Simulation summary

| Crystal | Symmetry | Case | Functional | Result |
|---|---|---|---|---|
| orthorhombic HfZrNb2N4 | Pmm2 | biaxial ε∥ = -1%, (001) plane | DFT (r2SCAN) | longest Nb–neighbour distance in the first coordination sphere 2.252 Å; strain along the (001) plane normal 0.598 % |
| orthorhombic NbW2Mo2 | Fmmm | biaxial ε∥ = +2%, (100) plane | DFT (PBEsol) | longest Nb–neighbour distance in the first coordination sphere 3.286 Å; strain along the (100) plane normal -1.404 % |
| TaNb3VN5 | Cm | -2.4% biaxial strain in the (001) plane | DFT (r2SCAN) | longest Nb–neighbour distance in the first coordination sphere 2.291 Å; strain along the (001) plane normal 1.490 % |
| monoclinic Ta5NbN6 | Cm | ε_[100] = +3%, uniaxial | DFT (PBEsol) | longest Nb–neighbour distance in the first coordination sphere 2.189 Å; mean strain normal to the load axis -0.735 % |
| orthorhombic NbSn2 | Fddd | - | DFT (PBEsol) | longest Nb–neighbour distance in the first coordination sphere 2.937 Å |
| ScNbH2 | Pmmm | +2.4% uniaxial strain along [100] | DFT (PBE) | longest Nb–neighbour distance in the first coordination sphere 1.937 Å; mean strain normal to the load axis -0.517 % |
| ScNbO4 | Cmmm | -0.75% uniaxial strain along [100] | DFT (PBE) | longest Nb–neighbour distance in the first coordination sphere 2.032 Å; mean strain normal to the load axis 0.109 % |
| HfTaNb2C4 | Cmmm | at 4.5 GPa | DFT (r2SCAN) | longest Nb–neighbour distance in the first coordination sphere 2.247 Å; change in cell volume -1.429 % |